Q: What does hybrid DFT (HSE06) give for the C–C complex (C_O–C_O) in monoclinic zirconium dioxide (P21/c) (charge +1, spin 1/2, on the O site with 3 Zr at a mean 2.09 Å and the O site with 3 Zr at a mean 2.09 Å, about C1 symmetry, nucleus: Zr with 6 O at 2.06 to 2.22 Å and 1 C at 2.38 Å, 2.38 Å from the atom with the most spin) (remark: hardly checked against measurements for such a metal; much of the isotropic part may be the PAW potential's error; the isotropic part is numerically unsure by about 3 MHz; the orbital term is left out, and may be large; the isotropic part lacks core polarization)?
A: The isotropic ⁹¹Zr hyperfine coupling a is 12.9 MHz.

Task: estimate the r2SCAN on HSE06 geometries result for the Al–Y complex (Al_Zr–Y_Hf) in ordered Hf0.5Zr0.5O2 (Pc) (polar orthorhombic phase, Hf and Zr in alternate (001) planes, charge -1, spin 1/2, about C1 symmetry, nucleus: Zr with 7 O at 2.02 to 2.40 Å, 2.4 Å from the atom with the most spin) (remark: this charge is never the stable one; the isotropic part is numerically unsure by about 3 MHz; the isotropic part lacks core polarization; in a test radical the isotropic part was over 25% off the all-electron value).
Answer: isotropic ⁹¹Zr hyperfine coupling a 6.58 MHz